Q: What does r²SCAN give for ordered Nb0.75Ta0.25Ti [P4/mmm, No. 123] (using the Nb3TaMo4 cell parameters)?
A: The average nearest-neighbor distance is 2.784 Å and the ⟨d⟩ from the Ti site to its 8 NNs is 2.788 Å.

Task: estimate the r²SCAN result for Sr4O3 [R-3m, No. 166] (external pressure of 4 GPa) (remark: doubtful: two programs disagree under PBEsol).
Answer: average nearest-neighbor distance 2.550 Å

Task: estimate the HSE result for Pb4CdS2Se3 [R-3m, No. 166] (using the Pb4MgS2Se3 cell parameters).
Answer: average nearest-neighbor distance 2.944 Å and ⟨d⟩ from the Cd site to its 6 NNs 2.864 Å

Q: What does r²SCAN give for MnFe6Ge6 [P6/mmm] (+2% uniaxial strain along [11-20], other dimensions held)?
A: The average nearest-neighbor distance is 2.529 Å, the minimum first-shell distance around Mn is 2.740 Å and the maximum distance from Mn to its first-shell neighbors is 3.254 Å.

Task: estimate the r²SCAN result for Mo3Co4Sn2 [P-3m1, No. 164] (strained +3.38% in shear between [1-100] and [0001]).
Answer: average nearest-neighbor distance 2.613 Å, minimum first-shell distance around Mo 2.611 Å and maximum distance from Mo to its first-shell neighbors 3.102 Å

Task: estimate the GGA-PBEsol result for GeHfO4 [Amm2, No. 38] (remark: doubtful).
Answer: average nearest-neighbor distance 1.787 Å and b-axis length 5.988 Å

Task: estimate the r²SCAN result for Al3PAs2 [I-4m2] (on the lattice of Ga3PAs2).
Answer: average nearest-neighbor distance 2.413 Å and ⟨d⟩ from the Al site to its 4 NNs 2.422 Å

Q: What does r²SCAN+D3(BJ) give for germanium selenide (GeSe) [Pmma, No. 51] (using the GeS cell parameters)?
A: The average nearest-neighbor distance is 2.336 Å and the ⟨d⟩ from the Se site to its 2 NNs is 2.336 Å.

Q: What does GGA-PBEsol give for L10 NiFe (strained +4.5% in shear between [001] and [110])?
A: The average nearest-neighbor distance is 2.427 Å, the minimum first-shell distance around Ni is 2.427 Å and the maximum distance from Ni to its first-shell neighbors is 2.539 Å.

Q: What does r²SCAN give for ordered Ta0.25Nb0.75B [Pm-3m, No. 221] (+1.6% uniaxial deformation along [110], cell otherwise fixed)?
A: The average nearest-neighbor distance is 2.301 Å, the minimum first-shell distance around B is 2.301 Å and the maximum distance from B to its first-shell neighbors is 2.320 Å.

Q: What does rVV10 give for C4H5NO4Se [P-1, No. 2] (+2.4% uniaxial deformation along [010], cell otherwise fixed)?
A: The average nearest-neighbor distance is 1.253 Å, the minimum first-shell distance around O is 1.248 Å and the maximum distance from O to its first-shell neighbors is 1.635 Å.

Q: What does r²SCAN give for Co5NiAl6 [Cmmm, No. 65] (using the Ru5NiAl6 cell parameters)?
A: The average nearest-neighbor distance is 2.551 Å and the ⟨d⟩ from the Co site to its 8 NNs is 2.563 Å.